{"compound": "orthorhombic ZrTiTa₂Hf₄Ge₄", "space_group": "Pmm2, #25", "method": "SOGGA", "density of states within about 0.4 eV of the Fermi energy [states/eV per atom]": 0.695}
{"compound": "monoclinic Ni₂Fe₂Co₂Pd", "space_group": "Cm, #8", "system": "R3m configuration, 25% heteroatomic pairs", "method": "DFT-PBEsol", "density of states within about 0.4 eV of the Fermi energy [states/eV per atom]": 1.303, "spin polarisation in the vicinity of the Fermi level [%]": -46.30, "largest atomic spin magnetic moment [Bohr magnetons]": 2.540, "relative energy vs. the Pm ordering with 46% heteroatomic pairs [meV/atom]": 14.72}
{"compound": "orthorhombic TiAlSe₃", "space_group": "Pnma, #62", "method": "DFT-r2SCAN", "remark": "doubtful: the run may have ended in a false, metastable or unconverged electronic or spin state", "density of states within about 0.4 eV of the Fermi energy [states/eV per atom]": 0.399}
{"compound": "monoclinic HfTi₂N₃", "space_group": "C2/m, #12", "system": "under biaxial strain of +1% in the (010) plane, other dimensions fixed", "method": "DFT-PBEsol", "density of states within about 0.4 eV of the Fermi energy [states/eV per atom]": 0.392, "E_strain [meV/atom]": 4.174, "average in-plane normal stress (+ tensile, − compressive) [GPa]": 6.638}